First-principles data

At the r²SCAN level, the (0001) surface of CsLa₂PaO₆ (cesium lanthanum protactinium oxide) (P3̄m1, #164) shows an ionization energy (IE) calculated with a semilocal XC functional of 2.38 eV and an electron affinity E_ea calculated with a semilocal XC functional of -1.20 eV. At the r2SCAN+rVV10 level, the (0001) surface of Si₁₀C₁₀F (P3̄m1, #164) shows an ionization energy (IE) calculated with a semilocal XC functional of 8.28 eV and an electron affinity E_ea calculated with a semilocal XC functional of 6.65 eV. According to r2SCAN+rVV10, the (001) surface of MgMoS₄ (magnesium molybdenum sulfide) (P4̄2m, #111) has an ionization energy (IE) calculated with a semilocal XC functional of 6.28 eV and an electron affinity E_ea calculated with a semilocal XC functional of 5.53 eV. At the r²SCAN level, the (01-12) surface of CuAlF6 (R-3) shows an ionization energy (IE) calculated with a semilocal XC functional of 11.46 eV and an electron affinity E_ea calculated with a semilocal XC functional of 9.47 eV. At the r²SCAN level, the (210) surface of orthorhombic Sm₂TiO₅ (against: GaAs) (remark: 4f levels left out) shows an ionization energy (IE) calculated with a semilocal XC functional of 6.44 eV and an electron affinity E_ea calculated with a semilocal XC functional of 2.49 eV. At the r²SCAN level, the (0001) surface of ordered Na₂Ba₀.₅Sr₀.₅O₂ (P3̄m1, #164) shows an ionization energy (IE) calculated with a semilocal XC functional of 2.88 eV and an electron affinity E_ea calculated with a semilocal XC functional of -0.54 eV. At the r2SCAN+rVV10 level, the (010) surface of CsMgScSe₃ (cesium magnesium scandium selenide) (Cmcm, #63) shows an ionization energy (IE) calculated with a semilocal XC functional of 3.24 eV and an electron affinity E_ea calculated with a semilocal XC functional of 1.14 eV. According to r²SCAN, the (121) surface of K₄OS (Pnna, #52) has an ionization energy (IE) calculated with a semilocal XC functional of 2.29 eV and an electron affinity E_ea calculated with a semilocal XC functional of 0.74 eV. According to r2SCAN+rVV10, the (10-10) surface of La3ZnGaS7 (P63) (against: water) has an ionization energy (IE) calculated with a semilocal XC functional of 5.62 eV and an electron affinity E_ea calculated with a semilocal XC functional of 3.07 eV. According to r²SCAN, the (001) surface of silver metaniobate (P2₁/c, #14) (against: water) (remark: about 1.1 eV more on a face of like energy) has an ionization energy (IE) calculated with a semilocal XC functional of 6.72 eV and an electron affinity E_ea calculated with a semilocal XC functional of 4.79 eV. According to r2SCAN+rVV10, the (013) surface of Cs₂AgI₃ (cesium silver iodide) (Pnma, #62) (against: Si) (remark: about 0.3 eV more on a face of like energy) has an ionization energy (IE) calculated with a semilocal XC functional of 5.26 eV and an electron affinity E_ea calculated with a semilocal XC functional of 2.10 eV. According to r2SCAN+rVV10, the (100) surface of TlBO₃ (Pnma, #62) (remark: about 0.4 eV less on a face of like energy) has an ionization energy (IE) calculated with a semilocal XC functional of 7.32 eV and an electron affinity E_ea calculated with a semilocal XC functional of 6.10 eV. According to r2SCAN+rVV10, the (010) surface of Pb₂HfO₆ (lead hafnium oxide) (Pbcn, #60) has an ionization energy (IE) calculated with a semilocal XC functional of 7.52 eV and an electron affinity E_ea calculated with a semilocal XC functional of 6.29 eV. According to r2SCAN+rVV10, the (010) surface of HgZn₆Ga₂S₉Cl₂ (Imm2, #44) has an ionization energy (IE) calculated with a semilocal XC functional of 7.40 eV and an electron affinity E_ea calculated with a semilocal XC functional of 5.43 eV. At the r2SCAN+rVV10 level, the (110) surface of Sr₃WN₄ (strontium tungsten nitride) (Pmn2₁, #31) (remark: about 0.5 eV more on a face of like energy) shows an ionization energy (IE) calculated with a semilocal XC functional of 2.26 eV and an electron affinity E_ea calculated with a semilocal XC functional of -0.16 eV. According to r2SCAN+rVV10, the (001) surface of Li₂CdSnS₄ (lithium cadmium tin sulfide) (C2/m, #12) (atoms: as cut) has an ionization energy (IE) calculated with a semilocal XC functional of 5.91 eV and an electron affinity E_ea calculated with a semilocal XC functional of 3.84 eV. According to r²SCAN, the (0001) surface of tribarium diarsenate (R3̄m, #166) has an ionization energy (IE) calculated with a semilocal XC functional of 4.88 eV and an electron affinity E_ea calculated with a semilocal XC functional of -0.29 eV. At the r2SCAN+rVV10 level, the (112̄) surface of BiScO₄ (bismuth scandium oxide) (P1̄, #2) (remark: about 1.2 eV less on a face of like energy) shows an ionization energy (IE) calculated with a semilocal XC functional of 7.79 eV and an electron affinity E_ea calculated with a semilocal XC functional of 6.67 eV. According to r2SCAN+rVV10, the (0001) surface of PbF₃ (lead fluoride) (P3̄1c, #163) (atoms: as cut) has an ionization energy (IE) calculated with a semilocal XC functional of 8.80 eV and an electron affinity E_ea calculated with a semilocal XC functional of 5.32 eV. At the r²SCAN level, the (010) surface of YAP (yttrium monoaluminate) (remark: about 0.3 eV less on a face of like energy) shows an ionization energy (IE) calculated with a semilocal XC functional of 7.05 eV and an electron affinity E_ea calculated with a semilocal XC functional of 0.80 eV. According to r2SCAN+rVV10, the (001) surface of Li3Zn2In3Se4S4 (P21/m) has an ionization energy (IE) calculated with a semilocal XC functional of 6.64 eV and an electron affinity E_ea calculated with a semilocal XC functional of 4.79 eV. According to r2SCAN+rVV10, the (0001) surface of ordered Hg₀.₇₅Zn₀.₂₅F (R3̄, #148) (remark: a learned potential puts a cut that couldn't be used 0.70 J/m² lower; the crystal distorts in a learned potential) has an ionization energy (IE) calculated with a semilocal XC functional of 7.43 eV and an electron affinity E_ea calculated with a semilocal XC functional of 6.05 eV. At the r2SCAN+rVV10 level, the (100) surface of Cs₂PtTe₃ (cesium platinum telluride) (P2₁/m, #11) shows an ionization energy (IE) calculated with a semilocal XC functional of 3.40 eV and an electron affinity E_ea calculated with a semilocal XC functional of 2.41 eV. At the r²SCAN level, the (100) surface of La₄Si₂PO₈Cl (P2₁/m, #11) shows an ionization energy (IE) calculated with a semilocal XC functional of 4.17 eV and an electron affinity E_ea calculated with a semilocal XC functional of 1.77 eV.